Calculated properties

PET-OMat-S (machine-learned potential) predicts that Sb2B3N3P2 [#160] (remark: doubtful: it includes the strain energy of another functional's geometry) has an E_f of 0.20 eV per atom. DFT (PBEsol) gives TiCu3Al2 [#194] an E_f of -0.28 eV per atom. SevenNet-0 (machine-learned potential) predicts that Zr2Ni4ZnAl [#164] has an E_f of -0.53 eV per atom. DFT (r2SCAN) predicts that LaSe2 [#28] has an E_f of -2.02 eV per atom. DFT (r2SCAN) predicts that Sr3HfSnO7 [I4mm] has an E_f of -3.11 eV per atom. hybrid DFT (HSE06) gives Ti3RhCo4Ir4 [#10] (remark: doubtful: it includes the strain energy of another functional's geometry) an E_f of -0.64 eV per atom. DFT (PBEsol) gives HgZnTe2 [P63mc] an E_f of -0.25 eV per atom. SevenNet-0 (machine-learned potential) predicts that Fe6GaAl [#123] has an E_f of -0.24 eV per atom. OFR2 predicts that Pt3Si4 [#12] (remark: doubtful: it includes the strain energy of another functional's geometry) has an E_f of -0.52 eV per atom. DFT (r2SCAN) gives Sr4ZnO5 [#79] an E_f of -2.63 eV per atom. DFT (PBEsol) predicts that HfNb2WC3 [R3m] has an E_f of -0.62 eV per atom. SevenNet-l3i5+D3(BJ) (machine-learned potential) predicts that AuAgF6 [#143] (remark: doubtful: it relaxed to a cell whose proportions differ from the given one's by over 8%) has an E_f of -1.03 eV per atom. hybrid DFT (HSE06) gives MgV2O6 [#162] an E_f of -2.43 eV per atom. Measurements on MgV2O6 (C2/m) find a formation enthalpy of -2208.3 kJ/mol, or -2.5431 eV/atom (298 K). DFT (LDA) gives InScN2 [#26] (remark: doubtful: it includes the strain energy of another functional's geometry) an E_f of -1.07 eV per atom. SevenNet-0+D3(BJ) (machine-learned potential) predicts that Al2SnO5 [Pnnm] has an E_f of -2.41 eV per atom. SevenNet-l3i5 (machine-learned potential) gives SrNbPSe2 [#123] an E_f of -0.92 eV per atom.